DFT results

* F-terminated α-Al₂O₃(0001) (15.3 F/nm²), reaction Al(hfac)2* + F* + Hhfac(g) → Al(hfac)3* + HF(g) at a top Al atom (originally bonded to 3 O and 3 F), in-plane supercell area: 1.37 nm2: rev-vdW-DF2//r²SCAN+rVV10 (remark: not checked against measurements) reaction energy for uptake of the ligand 0.25 eV
* bare amorphous HfO2, reaction Hf(CF3COO)2* + CF3COOH(g) → Hf(CF3COO)3* + H* (on O) at a top Hf atom (originally bonded to 5 O), 1.19 nm² cell: ωB97M-V//r²SCAN+rVV10 (remark: not checked against measurements; a state may be metastable; one patch of a glass that a learned potential made) reaction energy for uptake of the ligand -1.16 eV
* F-terminated bixbyite In₂O₃(111) (3.4 F nm⁻²), reaction In(OCH3)2* + F* + CH3OH(g) → In(OCH3)3* + HF(g) at a top In atom (originally bonded to 3 O and 3 F), in-plane supercell area: 1.78 nm2: rev-vdW-DF2//r²SCAN+rVV10 (remark: not checked against measurements) reaction energy for uptake of the ligand 0.13 eV
* fluorinated (110) face of rutile-phase SnO₂ carrying 9.3 fluorine atoms per square nanometer, reaction Sn* + F* + Si(CH3)3(OCH3)(g) → Sn(OCH3)* + SiF(CH3)3(g) at a top Sn atom (originally bonded to 5 O and 1 F), in-plane supercell area: 1.29 nm2: r²SCAN+rVV10 (remark: not checked against measurements; a state may be metastable; sensitive to the slab's thickness) reaction energy for uptake of the ligand -0.33 eV